First-principles data

r2SCAN+rVV10 gives the reaction Al* + HCOOH(g) → Al(HCOO)* + H* (on O) at a top Al atom (originally bonded to 3 O) on bare amorphous Al2O3 (1.11 nm² cell) (remark: not checked against measurements; one patch of a glass that a learned potential made) a ligand-uptake reaction energy of -2.83 eV.
RPBE//r2SCAN+rVV10 predicts that the reaction Al(CH3)* + F* + CH4(g) → Al(CH3)2* + HF(g) at a top Al atom (originally bonded to 5 F) on amorphous-state AlF3 (1.39 nm² supercell) (remark: not checked against measurements; a state may be metastable; one site of one small amorphous model) has a ligand-uptake reaction energy of 3.14 eV.
RPBE//r2SCAN+rVV10 predicts that the reaction La* + F* + SiCl4(g) → LaCl* + SiFCl3(g) at a top La atom (originally bonded to 9 F) on (0001)-oriented LaF3 surface (1.33 nm² supercell) (remark: not checked against measurements) has a ligand-uptake reaction energy of -0.39 eV.
rev-vdW-DF2//r2SCAN+rVV10 predicts that the reaction Hf(HCOO)3* + F* + HCOOH(g) → Hf(HCOO)4* + HF(g) at a top Hf atom (originally bonded to 5 F and 1 O) on amorphous HfO2 with 6.7 F/nm² (1.19 nm² supercell) (remark: not checked against measurements; a state may be metastable; one patch of a glass that a learned potential made; the surface is metastable, as it has a lower form) has a ligand-uptake reaction energy of 0.27 eV.